crystal	case	functional	remark	initial-state O 1s binding-energy shift (relative to its element's mean in the defect-free film) [eV]	initial-state O 1s binding-energy shift (relative to the same atom without the defect) [eV]
low-density a-InGaZnO4 (ρ = 5.53 g/cm³)	O atom (bonded to 1 In and 3 Zn; 3.81 Å from the defect) at an O vacancy (charge +2; the missing O was bonded to 1 In, 1 Ga and 2 Zn; nearest metals Ga at 2.4 Å, In at 2.5 Å, Zn at 2.5 Å, Zn at 2.8 Å and Ga at 3.2 Å)	r2SCAN	not checked against measurements; a learned potential made the glass; without the cell's charged background, about 0.2 eV higher per unit of positive charge; with the core hole its sign may differ	-0.13	0.21